{"formula": "amorphous Ga-Zn-O with Ga:Zn = 1:5", "case": "Zn atom (bonded to 4 O; 3.95 Å from the defect) at an O vacancy (charge +2; the missing O was bonded to 1 Ga and 2 Zn; nearest metals Zn at 2.2 Å, Zn at 2.3 Å, Ga at 2.7 Å, Ga at 3.1 Å and Zn at 3.3 Å)", "xc": "r²SCAN", "remark": "such values missed their lab check; a learned potential made the glass; includes a lasting rearrangement of the glass", "zinc-67 quadrupolar coupling C_Q [MHz]": -26.1, "EFG asymmetry parameter η": 0.87}
{"formula": "a Si vacancy with 3 N in place of 3 C beside it near the interface of nitrided SiO2 on the polar faces of 4H-SiC", "case": "3.2 Å into the 4H-SiC from interface 1, the Si face, (0001), of 4H-SiC against nitrided SiO2", "xc": "HSE", "remark": "one site in one model; this method missed its lab check", "Fermi contact term of the C-13 hyperfine interaction on the highest-spin-density atom, charge state 0 [MHz]": 62.7}
{"formula": "interstitial O near the a-SiO2/a-InGaZnO4 interface", "case": "1.8 Å into the amorphous SiO2 from interface 1, bonded to 2 Si at charge +2, bonded to 2 Si at charge -2", "xc": "r²SCAN", "remark": "one site in one model; shallow levels aren't counted; includes a wider rearrangement of the stack; the defect moves or rebonds away from this site; its depth differs with its charge", "stable defect charge at EF − EV = 0, with EV that of a-InGaZnO4 [e]": 2, "defect charge state with the Fermi level at the conduction band edge of amorphous InGaZnO4 [e]": -2}
{"formula": "amorphous Ga-Zn-O with Ga:Zn = 1:1", "case": "O atom (of those within 4 Å) whose 1s level changes most at an O vacancy holding two H (charge 0)", "xc": "HSE06 on r2SCAN geometries", "remark": "such values missed their lab check; a learned potential made the glass; some sites include a lasting rearrangement of the glass", "¹⁷O NMR quadrupolar coupling magnitude abs(C_Q), averaged over 8 sites [MHz]": 4.95, "unsigned ¹⁷O QCC (C_Q), min. over 8 sites [MHz]": 2.57, "largest absolute ¹⁷O quadrupole coupling constant C_Q among 8 sites [MHz]": 5.72, "1σ spread in the magnitude of C_Q(¹⁷O) across 8 sites [MHz]": 1.10}